DFT results

Na6Si2O7 (space group P-1) by DFT-HSE06 -> computed band-gap energy 5.3 eV
cubic rubidium hexafluorogermanate by DFT-HSE06 -> computed band-gap energy 8.6 eV